Computed values

- Cr2Rh3 (I4/mmm), (105) surface: r²SCAN work function 4.57 eV